DFT results

wurtzite AlN, (Ge_Al + N_i) complex, charge +1, spin 1/2, about Cs symmetry, nucleus: Al with 5 N at 1.91 to 2.22 Å, 3.22 Å from the atom with the most spin
functional: HSE06
remark: the isotropic part lacks core polarization
smallest-magnitude principal component of A(²⁷Al): -5.02 MHz
intermediate-magnitude principal component of A(²⁷Al): -5.74 MHz
²⁷Al principal hyperfine constant Aii (largest in magnitude): -6.32 MHz